Simulation summary

gas-phase reaction P(OEt)3 + NH3 → P(NH2)(OEt)2 + EtOH by transition-state theory on ωB97M(2)//PBE0-D3(BJ) (remark: not checked against measurements; the barrier from the reactants' complex may be much higher) => log10(k′/s⁻¹), with k′ the pseudo-first-order rate constant at 100 Pa co-reactant and 200 °C -21.6, log10(k′/s⁻¹), with k′ the pseudo-first-order rate constant at 100 Pa co-reactant and 300 °C -17.5, log10(k′/s⁻¹), with k′ the pseudo-first-order rate constant at 100 Pa co-reactant and 400 °C -14.6
gas-phase reaction PdCp(allyl) + H2 → Pd(allyl)H + CpH by transition-state theory on r²SCAN-D4//PBE0-D3(BJ) (remark: not checked against measurements; the saddle lies below the separated products; oxidative addition wasn't searched) => log10(k′/s⁻¹), with k′ the pseudo-first-order rate constant at 100 Pa co-reactant and 200 °C -5.2, log10(k′/s⁻¹), with k′ the pseudo-first-order rate constant at 100 Pa co-reactant and 300 °C -3.5, log10(k′/s⁻¹), with k′ the pseudo-first-order rate constant at 100 Pa co-reactant and 400 °C -2.4
gas-phase reaction NiBr2 + SiH4 → NiHBr + SiH3Br by transition-state theory on ωB97M(2)//PBE0-D3(BJ) (remark: not checked against measurements; the saddle lies below the separated products; the program warned about an electronic state; oxidative addition wasn't searched) => log10(k′/s⁻¹), with k′ the pseudo-first-order rate constant at 100 Pa co-reactant and 200 °C -2.6, log10(k′/s⁻¹), with k′ the pseudo-first-order rate constant at 100 Pa co-reactant and 300 °C -1.3, log10(k′/s⁻¹), with k′ the pseudo-first-order rate constant at 100 Pa co-reactant and 400 °C -0.4
gas-phase reaction TiCp(NMe2)3 + HF → TiF(NMe2)3 + CpH by transition-state theory on r²SCAN-D4//PBE0-D3(BJ) (remark: not checked against measurements; the barrier from the reactants' complex may be much higher) => log10(k′/s⁻¹), with k′ the pseudo-first-order rate constant at 100 Pa co-reactant and 200 °C 0.1, log10(k′/s⁻¹), with k′ the pseudo-first-order rate constant at 100 Pa co-reactant and 300 °C 0.5, log10(k′/s⁻¹), with k′ the pseudo-first-order rate constant at 100 Pa co-reactant and 400 °C 0.8
gas-phase reaction Y(OiPr)3 + NH3 → Y(NH2)(OiPr)2 + iPrOH by transition-state theory on r²SCAN-D4//PBE0-D3(BJ) (remark: not checked against measurements; the saddle lies below the separated products; the reactants first form a complex; the barrier from the reactants' complex may be much higher) => log10(k′/s⁻¹), with k′ the pseudo-first-order rate constant at 100 Pa co-reactant and 200 °C -0.9, log10(k′/s⁻¹), with k′ the pseudo-first-order rate constant at 100 Pa co-reactant and 300 °C 0.7, log10(k′/s⁻¹), with k′ the pseudo-first-order rate constant at 100 Pa co-reactant and 400 °C 1.8
gas-phase reaction Rh(allyl)3 + NH3 → Rh(allyl)2(NH2) + propene by transition-state theory on r²SCAN-D4//PBE0-D3(BJ) (remark: not checked against measurements; the barrier from the reactants' complex may be much higher) => log10(k′/s⁻¹), with k′ the pseudo-first-order rate constant at 100 Pa co-reactant and 200 °C -11.9, log10(k′/s⁻¹), with k′ the pseudo-first-order rate constant at 100 Pa co-reactant and 300 °C -9.4, log10(k′/s⁻¹), with k′ the pseudo-first-order rate constant at 100 Pa co-reactant and 400 °C -7.6
gas-phase reaction Rh(EtCp)(CO)2 + NH3 → Rh(NH2)(CO)2 + EtCpH by transition-state theory on r²SCAN-D4//PBE0-D3(BJ) (remark: not checked against measurements; the saddle lies below the separated products; the barrier from the reactants' complex may be much higher) => log10(k′/s⁻¹), with k′ the pseudo-first-order rate constant at 100 Pa co-reactant and 200 °C -10.4, log10(k′/s⁻¹), with k′ the pseudo-first-order rate constant at 100 Pa co-reactant and 300 °C -7.7, log10(k′/s⁻¹), with k′ the pseudo-first-order rate constant at 100 Pa co-reactant and 400 °C -6.2
gas-phase reaction ReF6 + H2O → ReF5(OH) + HF by transition-state theory on r²SCAN-D4//PBE0-D3(BJ) (remark: not checked against measurements; spin-orbit coupling is treated only roughly; the barrier from the reactants' complex may be much higher) => log10(k′/s⁻¹), with k′ the pseudo-first-order rate constant at 100 Pa co-reactant and 200 °C -4.0, log10(k′/s⁻¹), with k′ the pseudo-first-order rate constant at 100 Pa co-reactant and 300 °C -2.9, log10(k′/s⁻¹), with k′ the pseudo-first-order rate constant at 100 Pa co-reactant and 400 °C -2.1
gas-phase reaction GaBr3 + H2O → GaBr2(OH) + HBr by transition-state theory on r²SCAN-D4//ωB97M-V (remark: not checked against measurements; the saddle lies below the separated products; the barrier from the reactants' complex may be much higher) => log10(k′/s⁻¹), with k′ the pseudo-first-order rate constant at 100 Pa co-reactant and 200 °C -0.1, log10(k′/s⁻¹), with k′ the pseudo-first-order rate constant at 100 Pa co-reactant and 300 °C 0.5, log10(k′/s⁻¹), with k′ the pseudo-first-order rate constant at 100 Pa co-reactant and 400 °C 0.9
gas-phase reaction ZrCl4 + H2O → ZrCl3(OH) + HCl by transition-state theory on r²SCAN-D4//PBE0-D3(BJ) (remark: not checked against measurements; the saddle lies below the separated products; the barrier from the reactants' complex may be much higher) => log10(k′/s⁻¹), with k′ the pseudo-first-order rate constant at 100 Pa co-reactant and 200 °C 2.4, log10(k′/s⁻¹), with k′ the pseudo-first-order rate constant at 100 Pa co-reactant and 300 °C 2.6, log10(k′/s⁻¹), with k′ the pseudo-first-order rate constant at 100 Pa co-reactant and 400 °C 2.8
gas-phase reaction Ru(EtCp)Et(CO)2 + NH3 → RuEt(NH2)(CO)2 + EtCpH by transition-state theory on r²SCAN-D4//PBE0-D3(BJ) (remark: not checked against measurements; the saddle lies below the separated products; the barrier from the reactants' complex may be much higher) => log10(k′/s⁻¹), with k′ the pseudo-first-order rate constant at 100 Pa co-reactant and 200 °C -11.6, log10(k′/s⁻¹), with k′ the pseudo-first-order rate constant at 100 Pa co-reactant and 300 °C -9.2, log10(k′/s⁻¹), with k′ the pseudo-first-order rate constant at 100 Pa co-reactant and 400 °C -7.6
gas-phase reaction TiF4 + H2O → TiF3(OH) + HF by transition-state theory on PBE0-D3(BJ) (remark: not checked against measurements; the saddle lies below the separated products; the barrier from the reactants' complex may be much higher) => log10(k′/s⁻¹), with k′ the pseudo-first-order rate constant at 100 Pa co-reactant and 200 °C -0.4, log10(k′/s⁻¹), with k′ the pseudo-first-order rate constant at 100 Pa co-reactant and 300 °C 0.3, log10(k′/s⁻¹), with k′ the pseudo-first-order rate constant at 100 Pa co-reactant and 400 °C 0.8
gas-phase reaction TiF4 + NH3 → TiF3(NH2) + HF by transition-state theory on ωB97M-V//PBE0-D3(BJ) (remark: not checked against measurements; the saddle lies below the separated products; the barrier from the reactants' complex may be much higher) => log10(k′/s⁻¹), with k′ the pseudo-first-order rate constant at 100 Pa co-reactant and 200 °C -5.3, log10(k′/s⁻¹), with k′ the pseudo-first-order rate constant at 100 Pa co-reactant and 300 °C -3.7, log10(k′/s⁻¹), with k′ the pseudo-first-order rate constant at 100 Pa co-reactant and 400 °C -2.7
gas-phase reaction WO2F2 + NH3 → WO2F(NH2) + HF by transition-state theory on CCSD(T)//PBE0-D3(BJ) (remark: not checked against measurements; the barrier from the reactants' complex may be much higher) => log10(k′/s⁻¹), with k′ the pseudo-first-order rate constant at 100 Pa co-reactant and 200 °C -1.1, log10(k′/s⁻¹), with k′ the pseudo-first-order rate constant at 100 Pa co-reactant and 300 °C -0.5, log10(k′/s⁻¹), with k′ the pseudo-first-order rate constant at 100 Pa co-reactant and 400 °C 0.0
gas-phase reaction Mg(iPr-amd)2 + H2O → Mg(OH)(iPr-amd) + HiPr-amd, iPr-amd: N,N'-diisopropylacetamidinato by transition-state theory on ωB97M(2)//ωB97M-V (remark: not checked against measurements; the saddle lies below the separated products; the reactants first form a complex; a lower saddle may have been missed; the barrier from the reactants' complex may be much higher) => log10(k′/s⁻¹), with k′ the pseudo-first-order rate constant at 100 Pa co-reactant and 200 °C 3.7, log10(k′/s⁻¹), with k′ the pseudo-first-order rate constant at 100 Pa co-reactant and 300 °C 4.9, log10(k′/s⁻¹), with k′ the pseudo-first-order rate constant at 100 Pa co-reactant and 400 °C 4.4
gas-phase reaction Zn(iPr)2 + H2O → Zn(iPr)(OH) + C3H8 by transition-state theory on ωB97M(2)//PBE0-D3(BJ) (remark: not checked against measurements; the barrier from the reactants' complex may be much higher) => log10(k′/s⁻¹), with k′ the pseudo-first-order rate constant at 100 Pa co-reactant and 200 °C -6.5, log10(k′/s⁻¹), with k′ the pseudo-first-order rate constant at 100 Pa co-reactant and 300 °C -4.9, log10(k′/s⁻¹), with k′ the pseudo-first-order rate constant at 100 Pa co-reactant and 400 °C -3.8
gas-phase reaction BCl3 + NH3 → BCl2(NH2) + HCl by transition-state theory on r²SCAN-D4//PBE0-D3(BJ) (remark: not checked against measurements; the barrier from the reactants' complex may be much higher) => log10(k′/s⁻¹), with k′ the pseudo-first-order rate constant at 100 Pa co-reactant and 200 °C 2.1, log10(k′/s⁻¹), with k′ the pseudo-first-order rate constant at 100 Pa co-reactant and 300 °C 2.2, log10(k′/s⁻¹), with k′ the pseudo-first-order rate constant at 100 Pa co-reactant and 400 °C 2.4
gas-phase reaction Ta(NMe2)5 + H2S → Ta(NMe2)4(SH) + HNMe2 by transition-state theory on r²SCAN-D4//PBE0-D3(BJ) (remark: not checked against measurements; the barrier from the reactants' complex may be much higher) => log10(k′/s⁻¹), with k′ the pseudo-first-order rate constant at 100 Pa co-reactant and 200 °C 1.0, log10(k′/s⁻¹), with k′ the pseudo-first-order rate constant at 100 Pa co-reactant and 300 °C 1.1, log10(k′/s⁻¹), with k′ the pseudo-first-order rate constant at 100 Pa co-reactant and 400 °C 1.2
gas-phase reaction BF3 + H2S → BF2(SH) + HF by transition-state theory on PBE0-D3(BJ) (remark: not checked against measurements; the barrier from the reactants' complex may be much higher) => log10(k′/s⁻¹), with k′ the pseudo-first-order rate constant at 100 Pa co-reactant and 200 °C -9.1, log10(k′/s⁻¹), with k′ the pseudo-first-order rate constant at 100 Pa co-reactant and 300 °C -7.0, log10(k′/s⁻¹), with k′ the pseudo-first-order rate constant at 100 Pa co-reactant and 400 °C -5.5
gas-phase reaction Ti(OtBu)4 + H2S → Ti(OtBu)3(SH) + tBuOH by transition-state theory on ωB97M(2)//PBE0-D3(BJ) (remark: not checked against measurements; the saddle lies below the separated products; the barrier from the reactants' complex may be much higher) => log10(k′/s⁻¹), with k′ the pseudo-first-order rate constant at 100 Pa co-reactant and 200 °C -2.6, log10(k′/s⁻¹), with k′ the pseudo-first-order rate constant at 100 Pa co-reactant and 300 °C -1.9, log10(k′/s⁻¹), with k′ the pseudo-first-order rate constant at 100 Pa co-reactant and 400 °C -1.4
gas-phase reaction NiCp2 + H2O → NiCp(OH) + CpH by transition-state theory on CCSD(T)//PBE0-D3(BJ) (remark: not checked against measurements; the program warned about an electronic state; the barrier from the reactants' complex may be much higher) => log10(k′/s⁻¹), with k′ the pseudo-first-order rate constant at 100 Pa co-reactant and 200 °C -12.4, log10(k′/s⁻¹), with k′ the pseudo-first-order rate constant at 100 Pa co-reactant and 300 °C -9.7, log10(k′/s⁻¹), with k′ the pseudo-first-order rate constant at 100 Pa co-reactant and 400 °C -7.7
gas-phase reaction Ir(MeCp)(cod) + NH3 → Ir(NH2)(cod) + MeCpH, cod: 1,5-cyclooctadiene by transition-state theory on ωB97M-V (remark: not checked against measurements; the saddle lies below the separated products; a species has a lower, rearranged form; the barrier from the reactants' complex may be much higher) => log10(k′/s⁻¹), with k′ the pseudo-first-order rate constant at 100 Pa co-reactant and 200 °C -16.5, log10(k′/s⁻¹), with k′ the pseudo-first-order rate constant at 100 Pa co-reactant and 300 °C -12.0, log10(k′/s⁻¹), with k′ the pseudo-first-order rate constant at 100 Pa co-reactant and 400 °C -9.9
gas-phase reaction Ir(iPr-amd)(CO)2 + H2 → IrH(CO)2 + HiPr-amd, iPr-amd: N,N'-diisopropylacetamidinato by transition-state theory on ωB97M-V//PBE0-D3(BJ) (remark: not checked against measurements; the saddle lies below the separated products; oxidative addition wasn't searched) => log10(k′/s⁻¹), with k′ the pseudo-first-order rate constant at 100 Pa co-reactant and 200 °C -8.8, log10(k′/s⁻¹), with k′ the pseudo-first-order rate constant at 100 Pa co-reactant and 300 °C -5.8, log10(k′/s⁻¹), with k′ the pseudo-first-order rate constant at 100 Pa co-reactant and 400 °C -4.4
the gas-phase reaction Zr(NMe2)4 + HF → ZrF(NMe2)3 + HNMe2 by transition-state theory on PBE0-D3(BJ) (remark: not checked against measurements; the reactants first form a complex; the barrier from the reactants' complex may be much higher; at the collision or kT/h limit) => log10(k′/s⁻¹), with k′ the pseudo-first-order rate constant at 100 Pa co-reactant and 300 °C 6.9
gas-phase reaction Pd(hfac)2 + HF → PdF(hfac) + Hhfac, hfac: hexafluoroacetylacetonato by transition-state theory on PBE0-D3(BJ) (remark: not checked against measurements; the saddle lies below the separated products; the barrier from the reactants' complex may be much higher) => log10(k′/s⁻¹), with k′ the pseudo-first-order rate constant at 100 Pa co-reactant and 200 °C -8.2, log10(k′/s⁻¹), with k′ the pseudo-first-order rate constant at 100 Pa co-reactant and 300 °C -4.9, log10(k′/s⁻¹), with k′ the pseudo-first-order rate constant at 100 Pa co-reactant and 400 °C -2.5
the gas-phase reaction In(OMe)3 + H2S → In(OMe)2(SH) + MeOH by transition-state theory on PBE0-D3(BJ) (remark: not checked against measurements; the reactants first form a complex; the barrier from the reactants' complex may be much higher) => log10(k′/s⁻¹), with k′ the pseudo-first-order rate constant at 100 Pa co-reactant and 400 °C 6.3
the gas-phase reaction SrCp2 + NH3 → SrCp(NH2) + CpH by transition-state theory on CCSD(T)//ωB97M-V (remark: not checked against measurements; the saddle lies below the separated products; the barrier from the reactants' complex may be much higher) => log10(k′/s⁻¹), with k′ the pseudo-first-order rate constant at 100 Pa co-reactant and 200 °C -8.9, log10(k′/s⁻¹), with k′ the pseudo-first-order rate constant at 100 Pa co-reactant and 300 °C -5.9, log10(k′/s⁻¹), with k′ the pseudo-first-order rate constant at 100 Pa co-reactant and 400 °C -4.2
gas-phase reaction Sn(OEt)4 + HF → SnF(OEt)3 + EtOH by transition-state theory on r²SCAN-D4//PBE0-D3(BJ) (remark: not checked against measurements; the saddle lies below the separated products; the reactants first form a complex; the barrier from the reactants' complex may be much higher; at the collision or kT/h limit) => log10(k′/s⁻¹), with k′ the pseudo-first-order rate constant at 100 Pa co-reactant and 200 °C 6.9
gas-phase reaction Si2Cl6 + NH3 → Si(SiCl3)Cl2(NH2) + HCl by transition-state theory on ωB97M-V//PBE0-D3(BJ) (remark: not checked against measurements; the barrier from the reactants' complex may be much higher) => log10(k′/s⁻¹), with k′ the pseudo-first-order rate constant at 100 Pa co-reactant and 200 °C -2.2, log10(k′/s⁻¹), with k′ the pseudo-first-order rate constant at 100 Pa co-reactant and 300 °C -1.4, log10(k′/s⁻¹), with k′ the pseudo-first-order rate constant at 100 Pa co-reactant and 400 °C -0.8
gas-phase reaction MoEt6 + H2O → MoEt5(OH) + C2H6 by transition-state theory on r²SCAN-D4//PBE0-D3(BJ) (remark: not checked against measurements; the barrier from the reactants' complex may be much higher) => log10(k′/s⁻¹), with k′ the pseudo-first-order rate constant at 100 Pa co-reactant and 200 °C -4.2, log10(k′/s⁻¹), with k′ the pseudo-first-order rate constant at 100 Pa co-reactant and 300 °C -3.1, log10(k′/s⁻¹), with k′ the pseudo-first-order rate constant at 100 Pa co-reactant and 400 °C -2.2
gas-phase reaction TiCp(NMe2)3 + NH3 → TiCp(NH2)(NMe2)2 + HNMe2 by transition-state theory on ωB97M(2)//PBE0-D3(BJ) (remark: not checked against measurements; the barrier from the reactants' complex may be much higher) => log10(k′/s⁻¹), with k′ the pseudo-first-order rate constant at 100 Pa co-reactant and 200 °C -7.0, log10(k′/s⁻¹), with k′ the pseudo-first-order rate constant at 100 Pa co-reactant and 300 °C -5.5, log10(k′/s⁻¹), with k′ the pseudo-first-order rate constant at 100 Pa co-reactant and 400 °C -4.4
gas-phase reaction Rh(acnac)3 + H2 → RhH(acnac)2 + Hacnac, acnac: 4-methylamino-3-penten-2-onato by transition-state theory on ωB97M-V//PBE0-D3(BJ) (remark: not checked against measurements; oxidative addition wasn't searched) => log10(k′/s⁻¹), with k′ the pseudo-first-order rate constant at 100 Pa co-reactant and 200 °C -15.0, log10(k′/s⁻¹), with k′ the pseudo-first-order rate constant at 100 Pa co-reactant and 300 °C -11.5, log10(k′/s⁻¹), with k′ the pseudo-first-order rate constant at 100 Pa co-reactant and 400 °C -9.1